DFT results

CoIrMnGe in F-43m, #216 was studied in DFT (LDA), where its lowest zone-center optical phonon frequency (negative if imaginary) equals 185.8 cm⁻¹.
HfTiO4 in Pmc21 was studied in DFT-r2SCAN, where its lowest zone-center optical phonon frequency (negative if imaginary) equals 28.02 cm⁻¹, its mean κ$_{lat}$ (T = 300 K) equals 3.080 W/m-K and its directionally averaged lattice thermal conductivity at room temperature without isotope scattering equals 3.083 W/m-K.
ScIn2N3 in P-3m1 (-1.5% biaxial strain in the (0001) plane) was studied in DFT-PBEsol, where its lowest zone-center optical phonon frequency (negative if imaginary) equals 110.2 cm⁻¹, its mean κ$_{lat}$ (T = 300 K) equals 13.16 W/m-K, its lattice thermal conductivity perpendicular to the c axis at room temperature equals 13.74 W/m-K, its lattice contribution to the c-axis thermal conductivity at room temperature equals 12.00 W/m-K and its directionally averaged lattice thermal conductivity at room temperature without isotope scattering equals 13.17 W/m-K.
AgLaPt in P4/nmm was studied in DFT-PBEsol, where its lowest zone-center optical phonon frequency (negative if imaginary) equals 64.31 cm⁻¹, its basal-plane resistivity due to electron-phonon scattering at room temperature equals 16.24 μΩ-cm, its 300 K lattice-scattering resistivity along c equals 18.74 μΩ-cm, its electron-phonon mass enhancement parameter λ equals 0.292 and its electron mean free path λ (300 K) equals 10.57 nm.
Within DFT-r2SCAN, TlZr$_4$Sc in Cmmm, #65 is found to have a lowest zone-center optical phonon frequency (negative if imaginary) of 77.50 cm⁻¹.
Within PET-MAD-S 1.6 (machine-learned potential), RuNb$_2$ in I4/mmm, #139 is found to have a lowest zone-center optical phonon frequency (negative if imaginary) of 152.0 cm⁻¹.
Within DFT (LDA), antifluorite Be$_2$Si is found to have a lowest zone-center optical phonon frequency (negative if imaginary) of 371.4 cm⁻¹.
IrV$_3$GeSi$_3$ in R3, #146 was studied in DFT-PBEsol, where its lowest zone-center optical phonon frequency (negative if imaginary) equals 123.7 cm⁻¹.
InCu$_4$Re in F-43m, #216 was studied in DFT-PBEsol, where its lowest zone-center optical phonon frequency (negative if imaginary) equals 73.02 cm⁻¹.
Within DFT-HSE06, Ti$_5$Rh$_4$Pt in P4/mmm, #123 is found to have a lowest zone-center optical phonon frequency (negative if imaginary) of 48.88 cm⁻¹.
Within DFT-PBEsol, MgNi$_4$Sb in C2/m, #12 (with the lattice vectors of Ni$_4$ZnSb) is found to have a lowest zone-center optical phonon frequency (negative if imaginary) of 30.92 cm⁻¹.
Ca3AlO in Pm-3m (+1% uniaxial strain along [110]) was studied in DFT-PBEsol, where its lowest zone-center optical phonon frequency (negative if imaginary) equals 146.2 cm⁻¹.